Calculated properties

[ωB97M-V//ωB97X-D3(BJ)] reaction Co(CF₃)(CO)₄(g) + e⁻ → Co(CO)₄⁻(g) + CF₃(g) (remark: not checked against measurements; far from the other functionals; the double hybrid and the other functionals disagree): thermochemical threshold at 0 K = -0.08 eV
[CCSD(T)//ωB97X-D3(BJ)] gas-phase PF₃⁺ formation via e⁻ + CuCl(PF₃) → CuCl + PF₃⁺ + 2e⁻ (remark: not checked against measurements): thermochemical threshold at 0 K = 13.08 eV
[B2GP-PLYP-D3(BJ)//ωB97X-D3(BJ)] the gas-phase dissociative ionization e⁻ + Ti(vinyl)(NMe2)3 → Ti(NMe2)3⁺ + C2H3 + 2 e⁻ (remark: not checked against measurements): thermochemical threshold at 0 K = 8.69 eV
[r²SCAN-D4//ωB97X-D3(BJ)] the gas-phase dissociative ionization e⁻ + Ru(CO)(tBu-dad) → Ru(CO) + tBu-dad⁺ + 2 e⁻, tBu-dad: 1,4-di-tert-butyl-1,4-diazabutadiene (remark: not checked against measurements; a ground state's spin is unsure): thermochemical threshold at 0 K = 11.07 eV
[B2GP-PLYP-D3(BJ)//ωB97X-D3(BJ)] gas-phase ion-pair formation e⁻ + SeCl(NEt2) → SeCl⁻ + NEt2⁺ (rearranged) + e⁻ (remark: not checked against measurements): thermochemical threshold at 0 K = 5.05 eV
[r²SCAN-D4//ωB97X-D3(BJ)] the gas-phase dissociative electron attachment e⁻ + MgCpCl → MgCl⁻ + Cp (remark: not checked against measurements): thermochemical threshold at 0 K = 2.05 eV
[r²SCAN-D4//ωB97X-D3(BJ)] dissociative ionization of gaseous ScCl₂(NiPr₂) to ScCl₂⁺ + NiPr₂ + 2e⁻ by electron impact (remark: not checked against measurements): thermochemical threshold at 0 K = 10.86 eV
[B2GP-PLYP-D3(BJ)//ωB97X-D3(BJ)] the gas-phase dissociative ionization e⁻ + Te(NEt2)(OH) → Te(OH)⁺ + NEt2 + 2 e⁻ (remark: not checked against measurements): thermochemical threshold at 0 K = 10.54 eV
[CCSD(T)//ωB97X-D3(BJ)] gas-phase dissociative electron attachment e⁻ + SbCl2(OSiMe3) → SbCl2 + OSiMe3⁻ (remark: not checked against measurements): thermochemical threshold at 0 K = 0.96 eV
[CCSD(T)//ωB97X-D3(BJ)] gas-phase dissociative ionization e⁻ + SnCl3(OMe) → SnCl2(OMe)⁺ + Cl + 2 e⁻ (remark: not checked against measurements): thermochemical threshold at 0 K = 11.90 eV
[r²SCAN-D4//ωB97X-D3(BJ)] the gas-phase dissociative ionization e⁻ + SnF(hmds) → SnF⁺ + hmds + 2 e⁻, hmds: bis(trimethylsilyl)amido (remark: not checked against measurements): thermochemical threshold at 0 K = 10.74 eV
[CCSD(T)//ωB97X-D3(BJ)] gas-phase dissociative ionization e⁻ + Zr(allyl)Cl3 → Zr(allyl)Cl2⁺ + Cl + 2 e⁻ (remark: not checked against measurements): thermochemical threshold at 0 K = 11.36 eV